DFT results

## monoclinic Ba4Ca8AlPb3 [Cm]
hybrid DFT (HSE06) results
theoretical band gap: 0.00 eV

## Ta2RuCoSi2 [R-3m], (11-20) surface, 3.9 Å film
hybrid DFT (HSE06) results
theoretical band gap: 0.00 eV

## orthorhombic Ti3Ru [Immm]
optB88-vdW results
theoretical band gap: 0.00 eV

## Ta3Nb2Au [P4/mmm], (101) surface, 12.6 Å film
hybrid DFT (HSE06) results
theoretical band gap: 0.00 eV